Computed values

monoclinic HfO2 in P21/c, Si on Hf's site next to interstitial N, charge +1, atom: Si with 3 O at 1.62 to 1.65 Å and 1 N at 1.80 Å, part of the defect by r2SCAN ΔSCF (remark: such values missed their lab check; the frozen core may make Si's shifts 10 to 20% too large) → Si 2p core-level binding energy shift relative to substitutional Si on the Hf site in charge state 0 0.07 eV, Si 2p BE shift due to initial-state effects, relative to the Si-on-Hf defect at q = 0 0.10 eV, core-hole screening contribution to the Si 2p binding-energy shift with respect to substitutional Si_Hf with charge 0 -0.03 eV
one W atom replacing one Al atom 2.8 Å under the Al-terminated (100) face of RuAl by r2SCAN+rVV10 on rescaled rev-vdW-DF2 geometries (remark: the same calculation in rev-vdW-DF2 missed its lab check on pure metals) → ΔE_sub (W from W(s), Al to Al(s)) 0.61 eV, segregation energy ΔE_seg referenced to a like site 5.8 Å beneath the surface (negative values favour this site) 0.35 eV
zinc-blende AlAs in F-43m, N on As's site, in the growth that favours it most, with chemical potentials relative to the elements of -3.26 eV for N and -1.25 eV for As by r2SCAN with HSE06 band edges (remark: not checked against measurements) → formation energy (charge 0, Fermi level at VBM) 2.26 eV, formation energy (charge -1, Fermi level at VBM) 4.53 eV, formation energy (charge -2, Fermi level at VBM) 7.18 eV, defect formation energy with E_F halfway between the VBM and CBM 2.26 eV
amorphous Si3N4 with 4.3 NH2 and 4.3 NH per 100 Å² of surface, HCOOH adsorbed, 1.16 nm² cell, gas at 10 Pa by transition-state theory on rev-vdW-DF2//r2SCAN+rVV10 (remark: not checked against measurements; one patch of a glass that a learned potential made; the slab has a lower form) → log10 of the equilibrium fractional coverage by the intact molecule at 250 °C, ignoring reactions -4.5
the gas-phase dissociative ionization e⁻ + SnH2 → SnH + H⁺ + 2 e⁻ by r2SCAN-D4//ωB97X-D3(BJ) (remark: not checked against measurements) → thermodynamic threshold (T = 0 K) 16.13 eV
a free-standing (110) film of 3 cation layers cut from cubic (Fm-3m) ZrO2, bare, held to its symmetry by r2SCAN+rVV10 (remark: not checked against measurements; keeps its phase only while its symmetry is held; the k-mesh can miss a band edge) → ionization energy averaged over both surfaces 4.44 eV, EA (average of both surfaces) 1.83 eV, calculated band gap (counting any surface states) 2.60 eV
gaseous WClBr⁻, sextet, anion of: bromochlorotungsten by PBE0-D3(BJ)//ωB97X-D3(BJ) (remark: a ground state's spin is unsure; the ion may have a lower form) → quartet-state electronic energy with respect to the sextet state 0.43 eV
InGaZnO4 (R3m) with Hf on 4% of the Ga sites (4.9×10²⁰ cm⁻³), crystal with Ga and Zn in separate layers, periodic array of neutral dopants, at the undoped r2SCAN lattice, no spin-orbit coupling by LAK on r2SCAN geometries (remark: not checked against measurements) → Fermi level position above the CBM (pristine host, same electron density, compensating jellium) 0.763 eV
In-Ga-Zn oxide (amorphous, 2:1:1 metal atomic ratio), In atom (bonded to 6 O; 2.65 Å from the defect) at an O vacancy (charge +2; the missing O was bonded to 2 In and 2 Zn; nearest metals Zn at 2.2 Å, Zn at 2.4 Å, In at 2.5 Å, In at 2.7 Å and Ga at 2.9 Å) by r2SCAN meta-GGA (remark: such values missed their lab check, which had only other elements; a learned potential made the glass; includes a lasting rearrangement of the glass) → ¹¹⁵In C_Q 325 MHz, quadrupole asymmetry parameter η 0.36
gaseous Ru(allyl)Br(CO)3, name: (allyl)bromotricarbonylruthenium by ωB97M-V//ωB97X-D3(BJ) → spin multiplicity of the lowest electronic state 1
Al8Mo3 in C2/m, #12, V_Al-V_Mo divacancy, cell with β = 101° by r2SCAN + transition-state theory with r2SCAN vibrations (remark: this method missed its lab check on diffusion in compounds; a lower path may exist; uses lower magnetic states in which it wasn't relaxed) → lg D of the migrating defect in the [010] direction (b axis), D in cm² s⁻¹, 300 °C -29.6
gas-phase reaction Al(CH3CH(CH2)CH3)2(MeCp) → Al(CH3CH(CH2)CH3)(CH3CHCH2)(MeCp) + CH3 by a collision-limit estimate on CCSD(T)//PBE0-D3(BJ) with Lindemann falloff (remark: not checked against measurements) → upper bound on the rate constant as log10(k/s⁻¹), 300 °C, 100 Pa N2 -11.4